Task: estimate the ωB97X-D3(BJ) result for the transition state of the gas-phase oxidative addition WCp2 + PH3 → WH(PH2)Cp2 (triplet path).
Answer: bond-breaking P···H distance 1.47 Å, Mayer bond order (MBO) of the P–H bond being broken 0.80, W···P separation in the nascent bond 2.42 Å, MBO of the forming W–P bond 0.72, W···H separation in the nascent bond 2.28 Å and MBO of the forming W–H bond 0.16